Simulation summary

Within r²SCAN+D3(BJ)-ATM, a sheet of Ti2Sn2S4Te3Se (remark: doubtful) is found to have a work function of 5.62 eV.
Within HSE06, WMo2Si6 in C222 is found to have a calculated band gap of 0.41 eV.
Within RPBE, Zr_{Sc} (site 2 of 2) in scandium aluminate in R3 (substitution level 1/8) (remark: doubtful: it includes the strain energy of another functional's geometry) is found to have a substitution energy of 2.30 eV.
Within PBE, NiCuAl in I4mm is found to have a density of states within about 0.2 eV of the Fermi level of 0.448 states/eV per atom, a shear modulus (Hill average) of 37.19 GPa, a Young's modulus (Hill average) of 102.9 GPa, an elastic constant C11 of 156.1 GPa, an elastic constant C12 of 154.1 GPa and an elastic constant C13 of 131.7 GPa.
A 2D form of Bi2Sb2Se3Te3 in Pm (2L) was studied in HSEsol, where its calculated band gap equals 0.76 eV.
The (001) facet of orthorhombic palladium monogermanide (9.3 Å thick layer) was studied in PBE, where its density of states within about 0.2 eV of the Fermi level equals 0.485 states/eV per atom.
Within r²SCAN, neutral H_{i} in AlBN2 in Pmc2_1 (supercell size: 64 atoms) is found to have a net spin moment of the cell of 1 μB and a largest spin moment on one atom of 0.163 μB.
The (110) surface of LiRhAl2 in Fm-3m (10.6 Å film) was studied in r²SCAN (remark: doubtful: it includes the strain energy of another functional's geometry), where its surface energy equals 1.46 J/m2.
F substituting for S (next to 3 Hf) in HfSnS2Se2 in P3m1 (1 in 8) was studied in HSE06 (remark: doubtful: the moment doesn't fit the electron count, so bands are partly filled on this k-mesh), where its calculated widest gap near the Fermi level equals 1.310 eV, its calculated gap between filled and empty levels equals 0.000 eV, its net spin moment of the cell equals 0.500 μB and its largest spin moment on one atom equals 0.075 μB.
Within PBE, the (100) facet of TiPtSi2 in Pmn2_1 (6.0 Å thick layer) is found to have a density of states within about 0.2 eV of the Fermi level of 0.613 states/eV per atom.
Within HSE06, the (0001) facet of hexagonal tungsten disilicide (13.3 Å thick layer) is found to have a calculated band gap of 0.00 eV. In experiments on WSi2 (hexagonal, P6222), the band gap is 0.4 eV (film, thermal gap from intrinsic region above 800 K, metastable phase, sheet resistivity vs temperature).
Within PBEsol, Ga substituting for Si in orthorhombic MgSiN2 in Pna21 (1 in 8) (remark: doubtful: the moment doesn't fit the electron count, so bands are partly filled on this k-mesh) is found to have a net spin moment of the cell of 0.661 μB and a largest spin moment on one atom of 0.076 μB.
Within r²SCAN, neutral Te_{Ge} (site 2 of 3) in ordered GeS0.25Te0.75 in Cm (supercell size: 32 atoms) is found to have a mean outward shift of the defect site's first shell of neighbours of 0.141 Å and a largest shift of a host atom of 0.301 Å.
Al substituting for Zn (site 3 of 4) in MgZn7O8 in Amm2 (1 in 14) was studied in revPBE (remark: doubtful: it includes the strain energy of another functional's geometry), where its substitution energy equals -2.38 eV.
Within PBE, neutral V_{Al} in In3AlP3As in R3m (32-atom supercell, referenced to the pure elements) is found to have a defect formation energy of 4.60 eV.
Within PBE, neutral V_{N} in In3NAsSb in P3m1 (supercell size: 24 atoms) is found to have a density of states within about 0.4 eV of the Fermi level of 0.292 states/eV per atom.
As_{Te} in alpha-gallium germanium telluride (12.5% As-doped) was studied in PBE+D3(BJ), where its lattice constant a equals 4.063 Å, its lattice constant c equals 33.77 Å, its mean distance from the doped site to its 3 nearest neighbours equals 2.454 Å and its change in volume per atom equals -2.770 %.
TiSnS3Se in P3m1 was studied in PBE+D3(BJ), where its lattice constant a equals 3.572 Å and its lattice constant c equals 11.46 Å.
Neutral V_{Ga} in ordered In0.5Ga0.5Te in P-6m2 (supercell size: 32 atoms) was studied in LDA, where its calculated widest gap near the Fermi level equals 0.222 eV and its calculated gap between filled and empty levels equals 0.000 eV.
Within r²SCAN, a 2D form of ordered Hf0.5Zr0.5S2 in P2/m (2L) is found to have a calculated smallest direct gap of 1.365 eV.
The (11-20) facet of WMoC in P3m1 (4.5 Å thick layer) was studied in PBEsol, where its mean distance to the nearest neighbour equals 2.049 Å, its distance between the film's outermost nuclei equals 3.207 Å and its shortest distance between two atoms equals 2.013 Å.
Within MACE-MPA-0 (machine-learned potential), C substituting for N (site 4 of 4) in Ge2HfN4 in Cc (1 in 16) is found to have a substitution energy of 1.72 eV.
A film with its surfaces parallel to the (110) planes of gallium phosphide (~12 Å thick) was studied in PBE, where its lattice constant a equals 3.892 Å, its lattice constant b equals 5.504 Å, its mean distance to the nearest neighbour equals 2.362 Å and its height between the outermost atoms equals 10.15 Å.
Within HSE06, a 2D form of ordered InTe0.5Se0.5 in P6_3mc (2L) is found to have a calculated band gap of 1.51 eV.
Fe_{In} in zinc blende indium antimonide (substitution level 1/16) was studied in PBEsol (remark: doubtful), where its substitution energy equals 1.68 eV.
Within MACE-MPA-0 (machine-learned potential), P_{S} (next to 6 Sn) in Pb2Sn2S3Se in R3m (substitution level 1/12) is found to have a substitution energy of 1.15 eV.
InAlGa2O6 in R3 was studied in LDA (remark: doubtful: it includes the strain energy of another functional's geometry), where its energy of formation equals -2.36 eV/atom.
Ba_{Sr} in MgCu2-type SrPt2 (substitution level 1/8) was studied in PBE, where its density of states within about 0.4 eV of the Fermi level equals 0.562 states/eV per atom.
The (11-20) facet of Sn2SiGe3 in P3m1 (6.3 Å slab, dangling bonds saturated with H) was studied in PBEsol, where its ionization energy equals 4.64 eV.
Within r²SCAN+D3(BJ), SnSSe in Cm is found to have a hole mass (harmonic mean over directions) of 0.452 m_e.
The (10-10) surface of hcp Ir in P63/mmc (9.5 Å film) was studied in PBE, where its mean distance to the nearest neighbour equals 2.678 Å, its distance between the film's outermost nuclei equals 7.628 Å and its shortest distance between two atoms equals 2.661 Å.
Within SevenNet-l3i5+D3(BJ) (machine-learned potential), neutral V_{Zr} (4-fold site) in Zr3GeO8 in I-42m (24-atom supercell, referenced to the pure elements) is found to have a defect formation energy of 16.77 eV.